2H-gold(0001) surface, 4.8-Å-thick slab; PBEsol (remark: doubtful: the k-mesh, or the interpolation on it, may be too coarse); surface energy: 0.95 J/m2; vs measured: Au (Fm-3m): mean surface energy = 1.41 J/m² (near melting point)
Hg3Zn2SeTe4(010) surface [Cm], 9.0-Å-thick slab; LDA (remark: doubtful: it includes the strain energy of another functional's geometry); surface energy: 0.35 J/m2
B32 lithium aluminide(110) surface, 6.7-Å-thick slab; PBEsol; surface energy: 0.82 J/m2
alpha-quartz beryllium fluoride(0001) surface [P3121], 8.7-Å-thick slab; r2SCAN+rVV10 (remark: doubtful: it includes the strain energy of another functional's geometry); surface energy: 1.03 J/m2
Hg2SeTe(11-20) surface [R3m], 4.6-Å-thick slab; RPBE (remark: doubtful: it includes the strain energy of another functional's geometry); surface energy: 0.04 J/m2
hafnium orthosilicate (HfSiO4) [I-4m2], (100) face, 3.7-Å-thick slab; SevenNet-0+D3(BJ) (machine-learned potential); surface energy: 0.84 J/m2
Al3PAs2(11-20) surface [P3m1], 10.0-Å-thick slab; PBE+D3(BJ) (remark: doubtful: it includes the strain energy of another functional's geometry); surface energy: 0.99 J/m2
copper (Cu), (001) face, 14.5-Å-thick slab; PBE; surface energy: 1.42 J/m2; vs measured: Cu (Fm-3m): mean surface energy = 1.7 J/m² (solid-vapor)
MgHfTiO5(100) surface [C2/m], 10.0-Å-thick slab; PBEsol+U (remark: doubtful: it includes the strain energy of another functional's geometry); surface energy: 1.45 J/m2
tungsten semicarbide (W2C) [Pbcn], (001) face, 10.4-Å-thick slab; AM05 (remark: doubtful: it includes the strain energy of another functional's geometry); surface energy: 3.92 J/m2
BaTaS3(10-10) surface [P63/mmc], 11.8-Å-thick slab; PBEsol; surface energy: 0.29 J/m2
aluminum arsenide (AlAs), (110) face, 6.1-Å-thick slab; PBE; surface energy: 0.76 J/m2
ZrTi4N5(001) surface [I4/m], 6.4-Å-thick slab; PBEsol; surface energy: 1.44 J/m2
CdHg2S3(11-20) surface [P3m1], 4.2-Å-thick slab; LDA (remark: doubtful: it includes the strain energy of another functional's geometry); surface energy: 0.35 J/m2
AgIn(100) surface [C2/m], 11.9-Å-thick slab; PBEsol (remark: doubtful: the cells may differ in a second way, such as a distortion that only some of them made, so their differences needn't come from the stated change); surface energy: 0.64 J/m2
half-Heusler LuNiSb(110) surface [F-43m], 10.9-Å-thick slab; PBE (remark: doubtful: it includes the strain energy of another functional's geometry); surface energy: 1.31 J/m2
WC-type niobium mononitride(11-20) surface, 8.8-Å-thick slab; PBEsol; surface energy: 3.22 J/m2
Zr2Ta3(0001) surface [R-3m], 14.6-Å-thick slab; PBE (remark: doubtful: it includes the strain energy of another functional's geometry); surface energy: 1.86 J/m2
α-tungsten disilicide(001) surface, 3.9-Å-thick slab; PBE; surface energy: 2.36 J/m2
AgSn2 [I4/mmm], (110) surface, 9.1 Å film; PBE; surface energy: 0.44 J/m2
HfNbCN(11-20) surface [R3m], 7.9-Å-thick slab; PBE (remark: doubtful: it includes the strain energy of another functional's geometry); surface energy: 2.98 J/m2
Co3Ni2Si10(001) surface [C2/m], 8.0-Å-thick slab; r²SCAN; surface energy: 2.02 J/m2
Pd2InSb(100) surface [Pmn21], 7.9-Å-thick slab; PBE (remark: doubtful: it includes the strain energy of another functional's geometry); surface energy: 0.93 J/m2
PdNi [R-3m], (10-10) surface, 3.8 Å film; CHGNet 0.3.0 (machine-learned potential); surface energy: 1.44 J/m2
zinc silicon nitride (ZnSiN2) [P3m1], (11-20) face, 9.1-Å-thick slab; PBE (remark: doubtful: it includes the strain energy of another functional's geometry); surface energy: 0.87 J/m2
Co2NiSi6(11-20) surface [P-3m1], 5.7-Å-thick slab; PBE; surface energy: 1.61 J/m2
chalcopyrite cadmium germanium phosphide(110) surface, 8.1-Å-thick slab; r²SCAN; surface energy: 0.72 J/m2
B1 lead(II) selenide(110) surface, 8.7-Å-thick slab; PBE (remark: doubtful: it includes the strain energy of another functional's geometry); surface energy: 0.26 J/m2
KAgBr2 [P-3m1], (10-10) surface, 14.7 Å film; PBE (remark: doubtful: it includes the strain energy of another functional's geometry); surface energy: 0.08 J/m2
Ge5C [P3m1], (11-20) surface, 7.5 Å film; PBEsol; surface energy: 0.71 J/m2
In2GaP3 [I-4m2], (100) surface, 8.1 Å film; SevenNet-0 (machine-learned potential); surface energy: 0.55 J/m2
B27 titanium monosilicide(001) surface, 5.0-Å-thick slab; PBE; surface energy: 2.36 J/m2